[LAK on r²SCAN geometries] amorphous form of InGaZnO₄, O atom (bonded to 3 In; to 4 In without the defect; 3.77 Å from the defect) at an O vacancy (charge +2; the missing O was bonded to 2 In and 2 Zn; nearest metals Zn at 2.2 Å, In at 2.4 Å, In at 2.4 Å, Ga at 3.0 Å and Zn at 3.5 Å) (remark: such values missed their lab check; a learned potential made the glass; includes a lasting rearrangement of the glass; the sign means little, as η is near 1): quadrupole coupling C_Q of ¹⁷O = 3.12 MHz